Computed values

Q: What does r²SCAN+rVV10 give for yttrium gallium fluoride (YGaF6) (C2/m, monoclinic)?
A: The electron effective mass at 18° from [101] is 0.58 mₑ, the electron effective mass along b is 0.63 mₑ and the electron effective mass at 14° from [10−1] is 0.64 mₑ.

Q: What does r²SCAN+rVV10 give for Cs3LaNd2Se6 (C2/m)?
A: The electron effective mass along b is 0.48 mₑ, the m_e* along a is 0.49 mₑ and the effective electron mass along c* is 0.61 mₑ.

Q: What does r²SCAN+rVV10 give for C14H12N2O5 (P-1, triclinic)?
A: The electron effective mass at 11° from [110] is 13 mₑ, the electron effective mass at 23° from [1−10] is 22 mₑ and the effective mass of electrons at an angle of 10° to the normal of the ab plane is 34 mₑ.

Q: What does r²SCAN+U give for Rb2UBr4Cl2 (C2/m, monoclinic)?
A: The electron effective mass at 2° from the a axis is 9.2 mₑ and the electron effective mass along b is 12 mₑ.

Q: What does r²SCAN+rVV10 give for lead zinc oxide (PbZnO2) (Pmn2_1, orthorhombic)?
A: The m_e* along a is 0.46 mₑ, the effective mass of electrons along the crystallographic c axis is 0.55 mₑ and the electron effective mass along b is 2.9 mₑ.

Q: What does r²SCAN+rVV10 give for PbYCuTe3 (Cmcm)?
A: The electron effective mass along b is 0.35 mₑ, the m_e* along a is 0.40 mₑ and the effective mass of electrons along the crystallographic c axis is 0.55 mₑ.

Task: estimate the r²SCAN+U result for MnAlCrO4 spinel (Imma, orthorhombic).
Answer: effective mass of electrons along the crystallographic c axis 0.91 mₑ, electron effective mass along b 1.1 mₑ and m_e* along a 1.5 mₑ

Task: estimate the r²SCAN result for ScGeNbO6 (P4_2nm, tetragonal).
Answer: in-plane (ab) electron effective mass 3.2 mₑ and effective mass of electrons along the crystallographic c axis 0.67 mₑ

Q: What does r²SCAN give for magnesium aluminum oxide (MgAl6O10) (Cm, monoclinic)?
A: The electron effective mass along b is 0.43 mₑ and the m_e* along a is 0.44 mₑ.

Q: What does r²SCAN give for RbKCl2F2 (I4mm)?
A: The in-plane (ab) electron effective mass is 4.8 mₑ and the effective mass of electrons along the crystallographic c axis is 1.1 mₑ.

Q: What does r²SCAN give for lithium thallium strontium oxide (LiTlSrO3) (P2_1/m, monoclinic)?
A: The electron effective mass m* along a direction tilted 12° from the reciprocal axis a* is 0.34 mₑ, the electron effective mass along b is 0.36 mₑ and the conduction-band effective mass at 12° from the c axis is 0.44 mₑ.

Task: estimate the r²SCAN+rVV10 result for C21H16ClNO (P-1, triclinic).
Answer: electron effective mass at 14° from [01−1] 3.8 mₑ, electron effective mass at 29° from [1−1−1] 10 mₑ and electron effective mass at 7° from [111] 16 mₑ